Calculated properties

According to TM, a (11-20)-oriented slab of La-Ag-Pb compound LaAgPb (around 7 Å in thickness) has an electronic DOS in a window of about ±0.2 eV centered on the Fermi energy of 0.809 states/eV per atom. At the HSE12s level, the (110) surface of Sc5SiS4 (space group I4/m, tetragonal) (11.6-Å-thick slab) shows a calculated band-gap energy of 0.00 eV. According to SevenNet-l3i5+D3(BJ) (machine-learned potential), ZrP2O6F2 (space group P-3m1, trigonal) has an elastic stiffness constant C44 of 21.56 GPa and a polycrystalline Poisson's ratio ν (Hill average) of 0.194. According to r2SCAN+D4, the (100) surface of AgInS2 (AIS) (space group Pmn2_1, orthorhombic) (6.2-Å-thick slab) has an electron affinity χ of 4.32 eV. At the r²SCAN level, the Ta-W-Mo compound Ta3W2Mo (space group P4/mmm, tetragonal) shows a lattice parameter a of 3.226 angstrom, a c-axis lattice parameter of 9.683 angstrom, a density of 16.58 g/cm^3, a mean NN distance of 2.792 angstrom and a minimum interatomic distance of 2.788 angstrom. At the mBEEF level, Cl incorporated on the O sublattice (Cl_O) (3-fold site) in yttrium scandium aluminum oxide (Y2ScAlO6) (space group C2/m, monoclinic) (sublattice concentration 1/36) shows a calculated largest energy gap near the Fermi level of 3.931 eV and a calculated E_LUMO − E_HOMO of 0.913 eV. According to HISS, the (100) surface of yttrium gallium silicide (Y2GaSi2) (space group Immm, orthorhombic) (4.0-Å-thick slab) has an electronic DOS in a window of about ±0.2 eV centered on the Fermi energy of 0.484 states/eV per atom. At the WC level, CdSn5TeS5 (space group Cm) shows a calculated band-gap energy of 0.55 eV. According to PBEsol, the (0001) surface of tantalum selenide (Ta3Se4) (space group P6_3/m, hexagonal) (8.5-Å-thick slab) has a work function φ of 4.25 eV. According to PBEsol, potassium sodium oxide (K3NaO2) (space group P-3m1, trigonal) (remark: doubtful) has a V/N of 26.8 A^3/atom. According to r²SCAN, the La-Pd-Zn-Ga compound LaPd4Zn7Ga (space group P1, triclinic) (middle pair) has a closest separation of the Ga atom pair of 3.545 angstrom. At the r²SCAN level, Cl incorporated on the P sublattice (Cl_P) in wurtzite boron phosphide (sublattice concentration 1/36) shows a substitution energy E_sub of 4.96 eV.